Computed values

formula & space group & case & method & remark & result \\
\hline
Zn3Al2Te6 & C2 & - & G₀W₀@r2SCAN (with r2SCAN's spin-orbit coupling added) & - & computed min. direct gap (G0W0, incl. SOC) 2.51 eV; computed G0W0+SOC direct–fundamental gap difference 0.03 eV \\
Zn(IO$_{3}$)$_{2}$ (zinc iodate) & P2$_{1}$, #4 & - & r2SCAN+U+rVV10 & - & modulus of rigidity 22.4 GPa; Young's modulus 57.3 GPa \\
1T-zirconium diselenide & - & - & r2SCAN & - & enthalpy of formation -1.58 eV/atom \\
GaOF & P4$_{1}$2$_{1}$2, #92 & - & HSE06 & - & computed VBM–CBM gap 4.78 eV \\
Ca$_{2}$CdAs$_{2}$ & Cmc2$_{1}$, #36 & (001) slab & r2SCAN+rVV10 & may be polar & surface energy γ 0.88 J m-2 \\
HgInAsSe & R3m & - & r2SCAN+rVV10 & - & atomic volume 28.5 Å^3/atom \\
ordered Hf$_{1.5}$Zr$_{0.5}$C & R$\bar{3}$m, #166 & (10$\bar{1}$1) slab & r2SCAN & - & surface energy γ 2.46 J m-2 \\
Ga$_{4}$SnSb$_{2}$Te & I$\bar{4}$2m, #121 & light: sun, lifetime: 1, gap: HSE06, bands: semilocal, shift: 0.08 & a photovoltaic cell's simulation (drift-diffusion from r2SCAN and HSE06, with an input set by hand) & with an input set by hand & solar-to-electric conversion efficiency 2.27 %; open-circuit voltage (V$_{OC}$) in sunlight 0.13 V; I$_{sc}$ per watt of incident sunlight 397 mA/W; J–V curve fill factor under solar irradiation 44 % \\
HfPdAs & P-62m & (10-11) surface & r2SCAN & - & vacuum work function 3.85 eV \\
HfFe4As2 & P42/mnm & (221) surface & r2SCAN & - & surface energy γ 1.31 J m-2 \\
pyroxene CaMnGe$_{2}$O$_{6}$ & - & - & r2SCAN+U & - & modulus of rigidity 47 GPa; Young's modulus 123 GPa \\
GdNi$_{4}$Cd & F$\bar{4}$3m, #216 & - & PBEsol+DMFT at 600 K with a fixed double counting, paramagnetic & - & computed paramagnetic-phase band gap from dynamical mean-field theory 0.0 eV; DMFT mass enhancement 1.57; DMFT Sommerfeld coefficient C$_{el}$/T per formula unit 14.9 mJ/(mol K²); maximum instantaneous local moment along a single axis (DMFT) 1.00 Bohr magnetons; maximum persistent local magnetic moment along one axis in the paramagnetic state (DMFT) 0.12 Bohr magnetons \\